An In atom (bonded to 5 O at 2.07 to 2.29 Å) in a-InGaZnO (In:Ga:Zn = 1:3:2) (defect-free, quenched sample 5) was studied in r²SCAN (remark: such values missed their lab check, which had only other elements; a learned potential made the glass), where its ¹¹⁵In C_Q equals 101 MHz and its asymmetry parameter η of the electric field gradient tensor equals 0.62.

An In atom (bonded to 6 O; to 5 O without the defect; 2.61 Å from the defect) at interstitial H (charge +1; as a hydroxyl; nearest metals In at 2.6 Å, In at 2.8 Å, In at 2.9 Å, In at 3.2 Å and In at 3.3 Å) in amorphous In2O3 was studied in LAK on r2SCAN geometries (remark: such values missed their lab check, which had only other elements; a learned potential made the glass; the sign means little, as η is near 1), where its ¹¹⁵In C_Q equals 225 MHz.

Within HSE06 on r2SCAN geometries, an In atom (bonded to 5 O at 2.08 to 2.20 Å) in amorphous In-Ga-O with In:Ga = 3:1 (defect-free, quenched sample 3) (remark: such values missed their lab check, which had only other elements; a learned potential made the glass) is found to have a ¹¹⁵In C_Q of -191 MHz.

An In atom (bonded to 6 O at 2.16 to 2.23 Å) in amorphous phase of InGaZnO4 (270 K/ps quench) (defect-free, quenched sample 1) was studied in LAK on r2SCAN geometries (remark: such values missed their lab check, which had only other elements; a learned potential made the glass), where its ¹¹⁵In C_Q equals 153 MHz.